Task: estimate the PBEsol on HSE06 geometries result for Si on Ga's site next to a vacancy of As in zinc-blende GaAs [F-43m] (charge +1, spin 1/2, about Cs symmetry, nucleus: Ga with 4 As at 2.44 to 2.49 Å, 4.04 Å from the atom with the most spin, mean of 2 alike) (remark: this charge is never the stable one; the isotropic part lacks core polarization).
Answer: isotropic hyperfine parameter a(⁶⁹Ga) 81.7 MHz and axial hyperfine coupling constant b of ⁶⁹Ga (with A∥ = a + 2b) 7.28 MHz

Q: What does RPBE//rev-vdW-DF2 give for N$_{2}$H$_{4}$ adsorbed on CO-precovered Ru(0001) with 9.8 CO per nm² (1.02 nm² cell) (remark: the same calculation in rev-vdW-DF2 missed its lab check on clean surfaces)?
A: The surface binding energy of the adsorbate, E$_{b}$ (negative if bound) is -0.81 eV and the coverage-induced change in adsorption energy from the clean surface (positive if weaker) is -0.03 eV.

Q: What does r2SCAN on HSE06 geometries give for Y on Zr's site next to interstitial H in HfZrO4 [Pc] (polar orthorhombic phase, Hf and Zr in alternate (001) planes, charge +1, spin 1/2, about C1 symmetry) (remark: a lower, rearranged state exists)?
A: The total spin-up minus spin-down population of the H atoms is 0.00 electrons, the total spin-up minus spin-down population of the Hf atoms is -0.03 electrons, the total spin-up minus spin-down population of the O atoms is 1.04 electrons, the total spin-up minus spin-down population of the Y atoms is 0.00 electrons and the total spin-up minus spin-down population of the Zr atoms is -0.01 electrons.

Task: estimate the transition-state theory on rev-vdW-DF2//r2SCAN+rVV10 result for the reaction Ga-O-H* + ZnEt2 → Ga-O-ZnEt* + C2H6 (next cycle's ligand exchange; following O-H* + GaMe3 → O-GaMe2* + CH4 and then O-GaMe2* + H2O → O-GaMe(OH)* + CH4 and then O-GaMe(OH)* + H2O → O-Ga(OH)2* + CH4; the grafted Ga is bonded to one O and one OH of the surface) on α-cristobalite SiO$_{2}$(101) with a single-silanol surface concentration of 4.9 × 10¹⁴ cm⁻² (1.63 nm² cell) (remark: r2SCAN+rVV10 missed its lab check on barriers; the starting surface has a lower form).
Answer: decadic logarithm of the unimolecular rate constant (s⁻¹) for reaction of the adsorbed complex at 300 °C 6.6 and decadic logarithm of the unimolecular rate constant (s⁻¹) for reaction of the adsorbed complex at 400 °C 7.5

Q: What does harmonic transition-state theory on RPBE//rev-vdW-DF2 give for loss of F from adsorbed Al(CH$_{3}$CH(CH$_{2}$)CH$_{3}$)F to the Al-terminated (110) surface of D023 ZrAl$_{3}$, leaving Al(CH$_{3}$CH(CH$_{2}$)CH$_{3}$)*?
A: The log10(k$_{f}$/s⁻¹) at 200 °C is 9.8, the log10(k$_{f}$/s⁻¹) at 300 °C is 10.4, the log10(k$_{f}$/s⁻¹) at 400 °C is 10.8 and the log10 k$_{b}$ (s⁻¹ per site, unit coverages) at 300 °C is 11.5.

Q: What does HISS give for Al$_{2}$SiO$_{5}$/GaN(0001) interface with a nearby nitrogen vacancy (6.2 Å into the GaN from interface 2, the N face, (000-1), of GaN against Al2SiO5, at a site bonded to 4 Ga) (remark: one site in one model; the same calculation in HSE06 missed its lab check)?
A: The defect effective U parameter centered on charge state +2 is -0.14 eV, the defect effective U parameter centered on charge state +1 is 2.74 eV and the defect effective U parameter centered on charge state 0 is 0.07 eV.

Q: What does r2SCAN+rVV10 give for the reaction Pd* + Cl* + CF3COOH(g) → Pd(CF3COO)* + HCl(g) at a top Pd atom (originally bonded to 4 Cl) on α-PdCl$_{2}$(110) (1.55 nm² cell) (remark: not checked against measurements)?
A: The ligand uptake energy (negative = exothermic) is 0.65 eV.

Q: What does r2SCAN-D4//ωB97X-D3(BJ) give for the gas-phase ion-pair formation e⁻ + As(NEt2)2(OH) → As(NEt2)(OH)⁻ + NEt2⁺ (rearranged) + e⁻ (remark: not checked against measurements)?
A: The 0 K thermochemical limit for the reaction is 6.71 eV.